Simulation summary

According to r²SCAN+rVV10, the reaction La-O + H2O → La-OH + H-O of one molecule with one La-O bond in glassy La$_2$Si$_2$O$_7$ (single 2.16 Å bond picked for low TS energy, attacked La 6-fold coordinated by O, leaving O 3-fold coordinated by La with its other bonds at 127° and 138° to this one) (remark: a learned potential made the glass; other bonds change too) has a ΔE$_{ZPE}$ (free gas + empty glass → pre-reactive complex) of 0.12 eV.
At the r²SCAN+rVV10 level, the reaction Si-CH3 + HBr → Si-Br + CH4 of one molecule with one Si-CH3 bond in low-k organosilicate glass (SiCOH) with a 2:3 CH3:Si ratio (Si$_{27}$C$_{18}$O$_{45}$H$_{54}$ supercell) (single site chosen for a low-energy product: bond length 1.85 Å, Si under attack with 3 O and 1 C neighbors, departing C with 3 H and 1 Si neighbors and angles to the bond of 111°, 111° and 111°) (remark: the glass is a bond-switching model) shows a ΔE$_{ZPE}$ (free gas + empty glass → pre-reactive complex) of 0.06 eV, a ΔE$_{ZPE}$ at the TS (vs. free gas + empty glass) of 0.09 eV and a ZPVE correction to the reaction energy (free molecule and guest-free glass as reactants, by-product released to the gas phase) of 0.08 eV.
According to r²SCAN+rVV10, the reaction Si-O + NH3 → Si-NH2 + H-O of one molecule with one Si-O bond in amorphous organosilicate dielectric (SiCOH) containing one -CH3 group per silicon atom (simulated as Si$_{22}$C$_{22}$O$_{33}$H$_{66}$) (for one 1.63 Å Si–O bond selected for low transition-state energy, attacked Si coordinated by 3 O and 1 C, leaving O by 2 Si, Si–O–Si angle 140°) (remark: the glass is a bond-switching model; other bonds change too) has a ΔE$_{ZPE}$ (free gas + empty glass → pre-reactive complex) of 0.13 eV.
At the r²SCAN+rVV10 level, the reaction Si-O + NH3 → Si-NH2 + H-O of one molecule with one Si-O bond in PSG with a cation fraction P/(P + Si) of 1/9 (model Si$_{32}$P$_4$O$_{74}$) (a single typical 1.6 Å bond between the attacked Si (bound to 4 O) and the leaving O (bound to 2 Si, bond angle 161°)) (remark: the glass is a bond-switching model) shows a ΔE$_{ZPE}$ (free gas + empty glass → pre-reactive complex) of 0.06 eV.
At the r²SCAN+rVV10 level, the reaction Si-O + H2 → Si-H + H-O of one molecule with one Si-O bond in OSG network (SiCOH) of composition Si$_{30}$C$_{10}$O$_{55}$H$_{30}$ with a third as many CH3 groups as silicon atoms (a single typical 1.61 Å bond between the attacked Si (bound to 4 O) and the leaving O (bound to 2 Si, bond angle 132°)) (remark: the glass is a bond-switching model) shows a ΔE$_{ZPE}$ (free gas + empty glass → pre-reactive complex) of 0.04 eV, a ΔE$_{ZPE}$ at the TS (vs. free gas + empty glass) of 0.14 eV and a change in zero-point energy on reaction (from the free molecule and the empty glass) of 0.26 eV.
According to r²SCAN+rVV10, the reaction Si-Si + NH3 → Si-NH2 + H-Si of one molecule with one Si-Si bond in a-Si:H (10% H, H$_{12}$Si$_{108}$ cell) (at one 2.48 Å bond picked for a low transition state, with the attacked Si bonded to 1 H and 3 Si, and the leaving Si to 4 Si at angles of 101°, 118° and 126° to the bond) (remark: a learned potential made the glass; other bonds change too; some cells of the glass have a lower form) has a ΔE$_{ZPE}$ (free gas + empty glass → pre-reactive complex) of 0.12 eV.
According to r²SCAN+rVV10, the reaction Si-C + H2O → Si-OH + H-C of one molecule with one Si-C bond in hydrogenated amorphous silicon carbonitride (SiCN:H) with 39% H (modelled as Si36N22C28H54) (at one 1.89 Å bond picked as typical, with the attacked Si bonded to 3 N and 1 C, and the leaving C to 2 H and 2 Si at angles of 107°, 110° and 115° to the bond) (remark: the glass is a bond-switching model) has a ΔE$_{ZPE}$ (free gas + empty glass → pre-reactive complex) of 0.07 eV, a ΔE$_{ZPE}$ at the TS (vs. free gas + empty glass) of -0.06 eV and a change in zero-point energy on reaction (from the free molecule and the empty glass) of 0.15 eV.
According to r²SCAN+rVV10, the reaction Si-N + H2O → Si-OH + H-N of one molecule with one Si-N bond in glassy Hf$_2$Si$_2$O$_5$N$_2$ (a single 1.69 Å bond taken as typical, Si under attack has 2 Si–O and 2 Si–N bonds, leaving N bridges 3 Si with angles of 120° and 151° to the attacked bond) (remark: a learned potential made the glass; other bonds change too) has a ΔE$_{ZPE}$ (free gas + empty glass → pre-reactive complex) of 0.09 eV.
According to r²SCAN+rVV10, the reaction Si-H + NH3 → Si-NH2 + H2 of one molecule with one Si-H bond in hydrogenated amorphous SiC with 42 atomic percent hydrogen (simulated as Si$_{40}$C$_{44}$H$_{60}$) (at one 1.48 Å bond picked as typical, with the attacked Si bonded to 1 H, 1 C and 2 Si, and the leaving H to 1 Si) (remark: the glass is a bond-switching model) has a ΔE$_{ZPE}$ (free gas + empty glass → pre-reactive complex) of 0.07 eV and a ZPVE correction to the reaction energy (free molecule and guest-free glass as reactants, by-product released to the gas phase) of -0.17 eV.
According to r²SCAN+rVV10, the reaction Si-O + HCl → Si-Cl + H-O of one molecule with one Si-O bond in glassy SiO$_2$ (for one 1.63 Å Si–O bond chosen for its low-energy transition state, attacked Si coordinated by 4 O, leaving O by 2 Si, Si–O–Si angle 122°) (remark: a learned potential made the glass) has a ΔE$_{ZPE}$ (free gas + empty glass → pre-reactive complex) of 0.04 eV and a change in zero-point energy on reaction (from the free molecule and the empty glass) of 0.12 eV.
According to r²SCAN+rVV10, the reaction Si-H + H2O → Si-OH + H2 of one molecule with one Si-H bond in Si$_{52}$N$_{56}$H$_{16}$ model of Si-rich a-SiN:H with 13% hydrogen content (at one 1.48 Å bond picked as typical, with the attacked Si bonded to 1 H, 2 N and 1 Si, and the leaving H to 1 Si) (remark: the glass is a bond-switching model) has a ΔE$_{ZPE}$ (free gas + empty glass → pre-reactive complex) of 0.09 eV, a ΔE$_{ZPE}$ at the TS (vs. free gas + empty glass) of -0.03 eV and a ZPVE correction to the reaction energy (free molecule and guest-free glass as reactants, by-product released to the gas phase) of -0.13 eV.
At the r²SCAN+rVV10 level, the reaction Si-O + NH3 → Si-NH2 + H-O of one molecule with one Si-O bond in hydrogen-free a-SiOC containing 9 at.% carbon (Si$_{42}$C$_{10}$O$_{64}$ cell) (one 1.68 Å bond screened for low saddle-point and product energies, nearest neighbours 3 O plus 1 C for the attacked Si and 2 Si for the leaving O, whose bond angle is 125°) (remark: the glass is a bond-switching model) shows a ΔE$_{ZPE}$ (free gas + empty glass → pre-reactive complex) of 0.14 eV, a ΔE$_{ZPE}$ at the TS (vs. free gas + empty glass) of 0.09 eV and a change in zero-point energy on reaction (from the free molecule and the empty glass) of 0.09 eV.
At the r²SCAN+rVV10 level, the reaction Si-C + HCl → Si-Cl + H-C of one molecule with one Si-C bond in Si$_{32}$C$_{16}$O$_{48}$H$_{32}$ supercell representing OSG (SiCOH) with one CH$_2$ bridge per three oxygen bridges (a single typical 1.86 Å bond between the attacked Si (bound to 2 O, 2 C) and the leaving C (bound to 2 H, 2 Si, angles to the bond 107°, 110°, 115°)) (remark: the glass is a bond-switching model) shows a ΔE$_{ZPE}$ (free gas + empty glass → pre-reactive complex) of 0.07 eV and a change in zero-point energy on reaction (from the free molecule and the empty glass) of 0.17 eV.
According to r²SCAN+rVV10, the reaction C=C + H2O → C(OH)-CH of one molecule with one C=C bond in hydrogenated amorphous carbon (a-C:H, 36 at.% H, C$_{96}$H$_{54}$ cell) (at one 1.35 Å bond picked for a low transition state, with the attacked C bonded to 3 C, and the double bond's other C to 3 C at angles of 109° and 115° to the bond) (remark: the glass is a bond-switching model) has a ΔE$_{ZPE}$ (free gas + empty glass → pre-reactive complex) of 0.09 eV, a ΔE$_{ZPE}$ at the TS (vs. free gas + empty glass) of -0.02 eV and a change in zero-point energy on reaction (from the free molecule and the empty glass) of 0.15 eV.
At the r²SCAN+rVV10 level, the reaction Nb-O + H2O → Nb-OH + H-O of one molecule with one Nb-O bond in glassy Nb$_2$O$_5$ (a single typical 1.91 Å bond between the attacked Nb (bound to 5 O) and the leaving O (bound to 2 Nb, bond angle 151°)) (remark: a learned potential made the glass; other bonds change too) shows a ΔE$_{ZPE}$ (free gas + empty glass → pre-reactive complex) of 0.10 eV.
At the r²SCAN+rVV10 level, the reaction Si-O + H2O → Si-OH + H-O of one molecule with one Si-O bond in amorphous SiOCN with 11% H (modelled as Si40O40N18C10H14) (at one 1.67 Å bond picked for a low product, with the attacked Si bonded to 3 O and 1 C, and the leaving O to 2 Si at an angle of 172° to the bond) (remark: the glass is a bond-switching model) shows a ΔE$_{ZPE}$ (free gas + empty glass → pre-reactive complex) of 0.07 eV, a ΔE$_{ZPE}$ at the TS (vs. free gas + empty glass) of 0.02 eV and a change in zero-point energy on reaction (from the free molecule and the empty glass) of 0.12 eV.
At the r²SCAN+rVV10 level, the reaction Si-O + NH3 → Si-NH2 + H-O of one molecule with one Si-O bond in Si$_{36}$O$_{75}$H$_6$ model of amorphous SiO$_2$ with a 1:6 OH-to-Si ratio (at one Si–O–Si linkage of 152°, 1.62 Å breaking bond selected for a low-energy final state, target Si bonded to 4 O, leaving O to 2 Si) (remark: the glass is a bond-switching model) shows a ΔE$_{ZPE}$ (free gas + empty glass → pre-reactive complex) of 0.10 eV and a change in zero-point energy on reaction (from the free molecule and the empty glass) of 0.09 eV.
At the r²SCAN+rVV10 level, the reaction P-O + H2O → P-OH + H-O of one molecule with one P-O bond in borophosphosilicate glass with three B and two P to 14 Si (modelled as Si28B6P4O75) (at one 1.57 Å bond picked as typical, with the attacked P bonded to 4 O, and the leaving O to 1 P and 1 Si at an angle of 127° to the bond) (remark: the glass is a bond-switching model; other bonds change too) shows a ΔE$_{ZPE}$ (free gas + empty glass → pre-reactive complex) of 0.13 eV.
At the r²SCAN+rVV10 level, the reaction Si-O + NH3 → Si-NH2 + H-O of one molecule with one Si-O bond in glassy MgSiO$_3$ (a single typical 1.63 Å bond between the attacked Si (bound to 4 O) and the leaving O (bound to 2 Si, bond angle 125°)) (remark: a learned potential made the glass; other bonds change too) shows a ΔE$_{ZPE}$ (free gas + empty glass → pre-reactive complex) of 0.12 eV and a change in zero-point energy on reaction (from the free molecule and the empty glass) of 0.13 eV.
At the r²SCAN+rVV10 level, the reaction Ta-O + H2O → Ta-OH + H-O of one molecule with one Ta-O bond in glassy Ta$_2$O$_5$ (scission of a representative 2.05 Å bond, with 6 O around the attacked tantalum and 3 Ta around the leaving oxygen, whose other bonds lie 108° and 124° from it) (remark: a learned potential made the glass; other bonds change too) shows a ΔE$_{ZPE}$ (free gas + empty glass → pre-reactive complex) of 0.13 eV.
At the r²SCAN+rVV10 level, the reaction B-N + H2O → B-OH + H-N of one molecule with one B-N bond in amorphous SiBCN containing 8 atomic percent hydrogen (modeled as Si$_{28}$B$_{24}$N$_{54}$C$_8$H$_{10}$) (scission of a representative 1.43 Å bond, with 3 N around the attacked boron and 3 B around the leaving nitrogen, whose other bonds lie 111° and 123° from it) (remark: the glass is a bond-switching model; this glass's gap and easiest reactions may be those of defects) shows a ΔE$_{ZPE}$ (free gas + empty glass → pre-reactive complex) of 0.07 eV.
At the r²SCAN+rVV10 level, the reaction Si-O + H2O → Si-OH + H-O of one molecule with one Si-O bond in glassy ZrSiO$_4$ (attack at Si 4-fold coordinated by O, leaving O linked to 1 Si and 2 Zr at 90° and 171° to the reacting bond, one 1.62 Å bond chosen for low product energy) (remark: a learned potential made the glass; other bonds change too) shows a ΔE$_{ZPE}$ (free gas + empty glass → pre-reactive complex) of 0.13 eV.
At the r²SCAN+rVV10 level, the reaction Ga-O + H2 → Ga-H + H-O of one molecule with one Ga-O bond in glassy InGaZnO$_4$ (one typical site, d(Ga–O) = 2.01 Å, ∠Ga–O–X = 89°, 106° and 126° to this bond, attacked Ga coordination 5 O, leaving O coordination 2 Ga + 2 Zn) (remark: a learned potential made the glass; other bonds change too) shows a ΔE$_{ZPE}$ (free gas + empty glass → pre-reactive complex) of 0.20 eV.
According to r²SCAN+rVV10, the reaction Si-H + HF → Si-F + H2 of one molecule with one Si-H bond in hydrogenated amorphous silicon carbonitride (a-SiCN:H, 21 at.% H, Si$_{46}$N$_{32}$C$_{26}$H$_{28}$ cell) (at one 1.49 Å bond picked as typical, with the attacked Si bonded to H at 1.49, N at 1.87, C at 1.88 and C at 1.98 Å, and the leaving H to 1 Si) (remark: the glass is a bond-switching model; this glass's gap and easiest reactions may be those of defects) has a ΔE$_{ZPE}$ (free gas + empty glass → pre-reactive complex) of 0.07 eV, a ΔE$_{ZPE}$ at the TS (vs. free gas + empty glass) of -0.04 eV and a ZPVE correction to the reaction energy (free molecule and guest-free glass as reactants, by-product released to the gas phase) of -0.14 eV.